Computed values

r2SCAN+rVV10 predicts that polar orthorhombic (Pca2_1) HfO2, Ce on 12.5% of cation sites, dopants filling adjacent cation planes in turn, planes normal to the polar phase's c axis (Hf28Ce4O64 periodic cell, no epitaxial constraint, relaxed lattice) has an average Bader charge per Ce atom of 2.41 e, an average Bader charge per Hf atom of 2.73 e and an average Bader charge per O atom of -1.35 e.
r2SCAN+rVV10 gives Ce-doped polar orthorhombic HfO2 (Pca2₁) with Ce on 6.25% of cation sites ((001)-oriented film at -2% biaxial strain, single Hf30Ce2O64 special quasirandom structure) an average Bader charge per Ce atom of 2.41 e, an average Bader charge per Hf atom of 2.73 e and an average Bader charge per O atom of -1.35 e.